{"formula": "Mn6N", "sg": "C2/m", "case": "neutral Mn-on-N antisite (Mn_N), 28-atom cell, Mn-rich growth conditions", "xc": "DFT (LDA)", "remark": "doubtful: it includes the strain energy of another functional's geometry", "E_f [eV]": 2.00}
{"formula": "ZrTiNbN3", "sg": "C2/c", "case": "neutral Zr-on-Nb antisite (Zr_Nb), 36-site supercell, all Δμ = 0 relative to the elemental phases", "xc": "DFT-HSE06", "remark": "doubtful: it includes the strain energy of another functional's geometry", "E_f [eV]": -1.53}
{"formula": "MgZnSe2", "sg": "Cm", "case": "neutral Zn-site vacancy (V_Zn) (site 3 of 3), 24-site supercell, all Δμ = 0 relative to the elemental phases", "xc": "r²SCAN+D3(BJ)-ATM", "remark": "doubtful: it includes the strain energy of another functional's geometry", "E_f [eV]": 3.98}
{"formula": "Sn5STe4", "sg": "C2/m", "case": "neutral O interstitial defect (O_i), 30-site supercell, all Δμ = 0 relative to the elemental phases", "xc": "SCAN+rVV10", "remark": "doubtful: it includes the strain energy of another functional's geometry", "E_f [eV]": -1.43}
{"formula": "ScVCr2O6", "sg": "R3", "case": "neutral H interstitial defect (H_i), 40-site supercell, all Δμ = 0 relative to the elemental phases", "xc": "DFT-PBEsol", "E_f [eV]": 0.94}
{"formula": "KAcCl4", "sg": "P4/mmm", "case": "neutral Cl-site vacancy (V_Cl), 24-site supercell, all Δμ = 0 relative to the elemental phases", "xc": "DFT-HSE06", "remark": "doubtful: it includes the strain energy of another functional's geometry", "E_f [eV]": 4.49}
{"formula": "YbCdGe", "sg": "P31m", "case": "neutral Cd-on-Ge antisite (Cd_Ge) (next to 6 Cd and 3 Yb), 27-site supercell, all Δμ = 0 relative to the elemental phases", "xc": "DFT-PBEsol", "remark": "doubtful", "E_f [eV]": 0.29}
{"formula": "Ga5Al2As3Sb4", "sg": "Imm2", "case": "neutral Ga-on-Sb antisite (Ga_Sb) (next to 2 Al and 2 Ga), 28-site supercell, all Δμ = 0 relative to the elemental phases", "xc": "r²SCAN-L", "remark": "doubtful: it includes the strain energy of another functional's geometry", "E_f [eV]": 1.45}